Formula, Symmetry, System, Theory, Result
zinc-blende BP, #216, "[001] axis strained by -3.6%, remaining dimensions unchanged", BLYP, elastic strain energy 16.62 meV per atom; uniaxial normal stress (compression negative) -12.24 GPa
orthorhombic WMoCSi, #25, -, PBEsol, ΔHf -0.02 eV per atom
monoclinic Rb2NaInCl4, #10, -, r²SCAN, average volume per atom 31.7 Å^3/atom
cubic Sr2Ge, #225, uniaxially strained by -0.5% along [111], SevenNet-0 (machine-learned potential), elastic strain energy 0.039 meV per atom; uniaxial normal stress (compression negative) -0.066 GPa